Calculated properties

Compound, Symmetry, Functional, "r2SCAN square-wire resistivity ρ (w = 8 nm, T = 300 K, any SOC correction included) [uOhm cm]", "τ_Drude (300 K, r2SCAN, SOC-corrected where applicable) [fs]", Phonon contribution to the electrical resistivity at 77 K (Ziman formula) [uOhm cm], "r²SCAN intraband plasma frequency with spin-orbit coupling correction, if any [eV]", "Temperature coefficient of the phonon-limited resistivity at room temperature (r2SCAN, with any spin-orbit correction) [% per K]", "Resistivity anisotropy ρ_max/ρ_min (r2SCAN, with any spin-orbit correction)"
N3Y4, "R-3m, no. 166", DFT-r2SCAN, 42.5, 20.4, 2.26, 2.84, 0.437, 6.02